| compound | case | theory | remark | result |
|---|---|---|---|---|
| gas-phase reaction InBr3(C2H4) → InBr3 + C2H4 | - | CCSD(T)//PBE0-D3(BJ) | - | DH_298 (bond dissociation enthalpy) 47.1 kJ mol⁻¹ |
| gas-phase reaction ZrF2Cl2 → ZrFCl2 + F | - | CCSD(T)//PBE0-D3(BJ) | not checked against measurements | DH_298 (bond dissociation enthalpy) 633.8 kJ mol⁻¹ |
| gas-phase reaction SeEt2 → SeEt + Et | - | ωB97M-V//PBE0-D3(BJ) | - | DH_298 (bond dissociation enthalpy) 261.9 kJ mol⁻¹; ΔG (298 K, 1 bar) 204 kJ mol⁻¹; ΔG (500 K, 1 bar) 164 kJ mol⁻¹; ΔG (700 K, 1 bar) 125 kJ mol⁻¹ |
| gas-phase reaction InCl2(dmae) → InCl2 + dmae | dmae: 2-dimethylaminoethoxo | ωB97M-V//PBE0-D3(BJ) | not checked against measurements | DH_298 (bond dissociation enthalpy) 391.3 kJ mol⁻¹; ΔG (298 K, 1 bar) 330 kJ mol⁻¹; ΔG (500 K, 1 bar) 287 kJ mol⁻¹; ΔG (700 K, 1 bar) 244 kJ mol⁻¹ |
| gas-phase reaction PMe3 → PMe2 + Me | - | ωB97M(2)//PBE0-D3(BJ) | - | DH_298 (bond dissociation enthalpy) 315.4 kJ mol⁻¹ |
| gas-phase reaction Sn(iPr)(NMe2)3 → Sn(NMe2)3 + iPr | - | r2SCAN-D4//PBE0-D3(BJ) | - | DH_298 (bond dissociation enthalpy) 174.9 kJ mol⁻¹ |
| gas-phase reaction Ga(acac)3 → Ga(acac)2 + acac | acac: acetylacetonato | ωB97M-V//PBE0-D3(BJ) | not checked against measurements; the program warned about an electronic state | DH_298 (bond dissociation enthalpy) 431.5 kJ mol⁻¹; ΔG (298 K, 1 bar) 369 kJ mol⁻¹; ΔG (500 K, 1 bar) 324 kJ mol⁻¹; ΔG (700 K, 1 bar) 279 kJ mol⁻¹ |
| gas-phase reaction InCl3(OH2) → InCl3 + H2O | - | ωB97M(2)//PBE0-D3(BJ) | this method missed its lab check | DH_298 (bond dissociation enthalpy) 79.3 kJ mol⁻¹ |
| gas-phase reaction RhCp(C4H6) → RhCp + butadiene | C4H6: butadiene | r2SCAN-D4//PBE0-D3(BJ) | not checked against measurements | DH_298 (bond dissociation enthalpy) 346.4 kJ mol⁻¹ |
| gas-phase reaction HfPh(OMe)3 → Hf(OMe)3 + Ph | - | ωB97M-V//PBE0-D3(BJ) | not checked against measurements | DH_298 (bond dissociation enthalpy) 367.7 kJ mol⁻¹; ΔG (298 K, 1 bar) 309 kJ mol⁻¹; ΔG (500 K, 1 bar) 266 kJ mol⁻¹; ΔG (700 K, 1 bar) 224 kJ mol⁻¹ |
| gas-phase reaction Ge(iBu)4 → Ge(iBu)3 + iBu | - | ωB97M-V//PBE0-D3(BJ) | - | DH_298 (bond dissociation enthalpy) 327.8 kJ mol⁻¹; ΔG (298 K, 1 bar) 258 kJ mol⁻¹; ΔG (500 K, 1 bar) 208 kJ mol⁻¹; ΔG (700 K, 1 bar) 159 kJ mol⁻¹ |
| gas-phase reaction GaCl2(Me-amd) → GaCl(Me-amd) + Cl | Me-amd: N,N'-dimethylacetamidinato | ωB97M(2)//PBE0-D3(BJ) | not checked against measurements | DH_298 (bond dissociation enthalpy) 440.6 kJ mol⁻¹ |
| gas-phase reaction WO(OiPr)4 → WO(OiPr)3 + OiPr | - | PBE0-D3(BJ) | not checked against measurements | DH_298 (bond dissociation enthalpy) 361.2 kJ mol⁻¹; reaction entropy at 298 K and 1 bar 214 J/(mol K) |
| gas-phase reaction AgMe → Ag + Me | - | PBE0-D3(BJ) | - | DH_298 (bond dissociation enthalpy) 173.8 kJ mol⁻¹; reaction entropy at 298 K and 1 bar 114 J/(mol K) |
| gas-phase reaction Al(thd)3 → Al(thd)2 + thd | thd: 2,2,6,6-tetramethyl-3,5-heptanedionato | PBE0-D3(BJ) | not checked against measurements | DH_298 (bond dissociation enthalpy) 442.4 kJ mol⁻¹; reaction entropy at 298 K and 1 bar 239 J/(mol K) |
| gas-phase reaction P(NMe2)3 → P(NMe2)2 + NMe2 | - | ωB97M(2)//PBE0-D3(BJ) | not checked against measurements | DH_298 (bond dissociation enthalpy) 297.7 kJ mol⁻¹ |